Simulation summary

TiMnTe$_{4}$ [P-3m1] (shear strain of +0.75% between the [11-20] and [0001] directions) was studied in DFT-HSE06, where its near-Fermi-level density of states (DOS, window half-width ≈ 0.2 eV) equals 0.381 states/eV per atom, its degree of spin polarisation around E$_{F}$ equals 70.09 % and its largest local magnetic moment (spin contribution) equals 3.984 μ_B.
Within DFT-r2SCAN, GaAl$_{3}$N$_{3}$As [P3m1] (-0.8% equibiaxial strain in (0001)) (remark: doubtful: the k-mesh, or the interpolation on it, may be too coarse) is found to have an average in-plane stress (tensile positive) of -2.364 GPa.
Within DD-r²SCANH, Ba$_{2}$Sc$_{2}$O$_{5}$ [C2/m] is found to have a calculated minimum direct band gap of 6.330 eV.
Within HSE06+D3, S [Cmme] (at a pressure of 2 GPa) is found to have a lowest zone-center optical phonon frequency (negative if imaginary) of 74.22 cm-1.
Within PET-OMAD-S (machine-learned potential), ordered Cd$_{0.25}$Hg$_{0.75}$S$_{0.25}$Te$_{0.75}$ [Amm2] is found to have a V/N of 32.0 Å3/atom.
Within WC, CuTlI$_{4}$ [I-4] (remark: doubtful: it includes the strain energy of another functional's geometry) is found to have a ΔH$_{f}$ of -0.43 eV atom⁻¹.
VH [Cccm] (lattice parameters set to TaH values) was studied in r²SCAN-L, where its near-Fermi-level density of states (DOS, window half-width ≈ 0.2 eV) equals 0.463 states/eV per atom and its mean Fermi speed equals 3.176 10⁵ m/s.
ScZrNi$_{2}$ [Fm-3m] (lattice parameters set to ScZrRu$_{2}$ values) was studied in DFT-PBEsol, where its near-Fermi-level density of states (DOS, window half-width ≈ 0.2 eV) equals 0.911 states/eV per atom, its mean Fermi speed equals 3.782 10⁵ m/s, its largest local magnetic moment (spin contribution) equals 0.000 μ_B, its isotropically averaged Drude plasma energy equals 5.038 eV and its direction-averaged ρλ equals 8.509 10⁻¹⁶ Ω m².